DFT results

MACE-MPA-0 (machine-learned potential) gives Zr5Ru3 [P4/mmm] a ΔE_f of -0.5 eV per atom. HSE06 gives GaAl2BAs4 [P3m1] a ΔE_f of -0.3 eV per atom. PET-OMAD-S (machine-learned potential) predicts that Na4Ca4As3P [P-43m] has a ΔE_f of -0.8 eV per atom. PBEsol+D3(BJ) predicts that Cd7S6Se [R3m] (remark: doubtful: it includes the strain energy of another functional's geometry) has a ΔE_f of -0.7 eV per atom.